Computed values

1. NaTl2NpCl6 (C2/m): r2SCAN+rVV10 shifted to the HSE06 gap direct-transition absorption onset at α = 1 × 10⁴ cm⁻¹ 3.71 eV, theoretical energy difference ΔE (absorption onset minus band gap) 0.69 eV, direct-transition absorption onset at α = 10 × 10⁴ cm⁻¹ 4.61 eV, optical absorption coefficient for vertical transitions at a wavelength of 589 nm 0.00 per μm, ideal solar conversion efficiency of a 0.5 micron thick PV cell without phonon-assisted absorption 1.2 %
2. Ba2Pd3 (Cmce): r2SCAN unscreened Drude plasma frequency ħω_p 2.16 eV, smallest principal value of unscreened ħω_p 1.70 eV, position of the lowest plasmon resonance 8.15 eV, absorptance averaged over the solar spectrum in the opaque limit 55 %, visible light transmittance of a 10 nm film 31 %, spectral width of the hyperbolic regime 0.00 eV